Calculated properties

| compound | symmetry | system | theory | remark | surface energy σ [J/m2] |
|---|---|---|---|---|---|
| (100) CuAl2-type Ta2Ni surface | - | d_slab = 12.3 Å | HSE06 | doubtful: it includes the strain energy of another functional's geometry | 2.98 |
| Sc2PdAu | P4/mmm | (110) surface, 4.7 Å film | r²SCAN+SOC | - | 1.22 |
| (010) monoclinic lanthanum niobate surface | P2/c | d_slab = 11.3 Å | PBEsol | - | 1.13 |
| (10-10) hexagonal YbZnPb surface | P6_3mc | d_slab = 16.3 Å | MACE-MPA-0 (machine-learned potential) | - | 0.83 |